Simulation summary

ωB97M-V/SMD//B3LYP-D4 with no outer waters gives [Pt(C10H12N2O8)]²⁻(aq) (square planar, singlet, ligand bound by 2 amine N and 2 carboxyl O; ligand, in any protonation state: ethylenediaminetetraacetate) an energy of the highest occupied molecular orbital of -9.018 eV, an E(LUMO) (may correspond to a diffuse state) of 0.803 eV, a ΔG_solv (implicit solvent) of -720.2 kJ mol⁻¹ and a dipole moment about the center of mass of 12.44 D.